DFT results

Crystal, Symmetry, System, Theory, Bulk modulus [GPa], lab value
Ca4MgSTe4, Immm, -, SevenNet-l3i5+D3(BJ) (machine-learned potential), 46, -
AgCu4In, Cmmm, -, MACE-MPA-0 (machine-learned potential), 108, -
InBNAs, R3m, -, PET-OMat-S (machine-learned potential), 109, -
Be4OTe3, P-43m, -, PET-OMat-S (machine-learned potential), 71, -
AgAuNa6O2, P-6m2, -, SevenNet-0 (machine-learned potential), 16, -
B8 AlAs, -, -, PBEsol, 90, "bulk modulus = 73 GPa (NiAs type, high-pressure phase, extrapolated to zero pressure, EDXD)"
AlAuI4, I-4, -, HSE06, 6, -
PdV, P4/mmm, -, PET-OMat-S (machine-learned potential), 183, -
Rb2CsKAg4Se4, C2/m, -, PET-OMat-S (machine-learned potential), 26, -
ordered SnS0.5Se1.5, Pmn21, -, PET-OMAD-S+D3(BJ) (machine-learned potential), 44, -
BaBi2O2SrTe3, Cm, -, PBEsol, 33, -
MgScTi, P3m1, -, HSE06, 63, -
AlI3Na2, Immm, -, PET-MAD-S 1.6 (machine-learned potential), 18, -
FeH6Zn2, Fm-3m, -, PBEsol, 109, -
marcasite FeTe2, Pnnm, at 1.5 GPa, r²SCAN, 105, -
NaAgCaSnS4, I-4, -, MACE-MPA-0 (machine-learned potential), 35, -